We ran PBE+U on LiFeRhO4 [Imma] and found that its total magnetic moment per atom is 0.57 μB per atom.